Ni4MnY2As3 (P-4m2)
functional: hybrid DFT (HSE06)
density of electronic states g(E) within roughly 0.2 eV on either side of the Fermi level: 0.370 states/eV per atom
electron spin polarization in an energy window around E_F: 9.95 %
largest local magnetic moment (spin contribution): 4.035 μ_B

CuV3N (Pm-3m), in the unit cell of Co3CuN
functional: rSCAN
density of electronic states g(E) within roughly 0.2 eV on either side of the Fermi level: 0.811 states/eV per atom

LuNi2 Laves phase (Fd-3m)
functional: DFT (r2SCAN)
density of electronic states g(E) within roughly 0.2 eV on either side of the Fermi level: 0.583 states/eV per atom

TaW4Cr4 (I4/mmm)
functional: hybrid DFT (HSE06)
density of electronic states g(E) within roughly 0.2 eV on either side of the Fermi level: 0.380 states/eV per atom

Ta2MoSiC4 (P3m1)
functional: DFT (PBEsol)
density of electronic states g(E) within roughly 0.2 eV on either side of the Fermi level: 0.517 states/eV per atom

Rh2Ni3 (Immm), +0.75% biaxial strain in the (001) plane
functional: DFT (PBEsol)
density of electronic states g(E) within roughly 0.2 eV on either side of the Fermi level: 1.961 states/eV per atom
electron spin polarization in an energy window around E_F: -0.14 %
E_strain: 1.484 meV per atom
mean in-plane stress (negative in compression): 3.066 GPa

AlMo3Nb3Ta (R3)
functional: DFT (PBEsol)
density of electronic states g(E) within roughly 0.2 eV on either side of the Fermi level: 0.599 states/eV per atom

WCa2O4 (I4/mmm)
functional: OFR2
density of electronic states g(E) within roughly 0.2 eV on either side of the Fermi level: 0.346 states/eV per atom